Calculated properties

We ran r2SCAN on TaSi₃C₄ in R3m, rhombohedral and found that its D(E) averaged from about 0.2 eV below to about 0.2 eV above EF is 0.308 states/eV per atom.